DFT results

InGaZnO$_{4}$ (amorphous, quench rate = 3 K/ps), In atom (bonded to 6 O at 2.09 to 2.25 Å), defect-free, quenched sample 1 by HSE06 on r²SCAN geometries (remark: such values missed their lab check, which had only other elements; a learned potential made the glass) → quadrupole coupling C_Q of ¹¹⁵In 200 MHz